First-principles data

PBEsol run on Mn3 Mo1 Ti2, (110)-cut slab, ~8 Å thick, outermost Mn replaced by Fe finished: mean distance to the nearest neighbour = 2.453 Å, height between the outermost atoms = 6.291 Å, distance from a replaced site to the nearest atom of the rest of the film = 2.387 Å
r2SCAN run on Al1 Ru4 Ta2 Ti1 [P4/mmm, no. 123], (1 1 0)-oriented surface, 8.7 Å slab finished: mean distance to the nearest neighbour = 2.595 Å, distance between the film's outermost nuclei = 6.837 Å, shortest distance between two atoms = 2.523 Å
HSE06 run on Li4ZnN2 [R-3m], (11-20) surface, 5.4 Å film finished: mean distance to the nearest neighbour = 1.911 Å, distance between the film's outermost nuclei = 3.954 Å, shortest distance between two atoms = 1.815 Å
PBEsol run on SrMgAg2Ga2, (10-10) film, about 12 Å thick, with Hg for the outermost Ag finished: mean distance to the nearest neighbour = 2.778 Å, height between the outermost atoms = 10.74 Å, distance from a replaced site to the nearest atom of the rest of the film = 2.687 Å
r2SCAN run on Au3 In2 Sb1 [Cmcm, no. 63], (0 1 0)-oriented surface, 7.4 Å slab finished: mean distance to the nearest neighbour = 2.762 Å, distance between the film's outermost nuclei = 6.405 Å, shortest distance between two atoms = 2.731 Å
r2SCAN run on Ge3 Hf1 Pd3 Sc2 [Amm2, no. 38], (0 1 0)-oriented surface, 11.6 Å slab finished: mean distance to the nearest neighbour = 2.628 Å, distance between the film's outermost nuclei = 10.37 Å, shortest distance between two atoms = 2.528 Å
r2SCAN run on Cu1 Rh1 Ti1 [I4mm, no. 107], (1 1 0)-oriented surface, 8.9 Å slab finished: mean distance to the nearest neighbour = 2.524 Å, distance between the film's outermost nuclei = 6.737 Å, shortest distance between two atoms = 2.433 Å
r2SCAN run on As4 Ga2 Mg1 Si1 [I-42m, no. 121], (1 0 0)-oriented surface, 14.4 Å slab finished: mean distance to the nearest neighbour = 2.419 Å, distance between the film's outermost nuclei = 14.27 Å, shortest distance between two atoms = 2.345 Å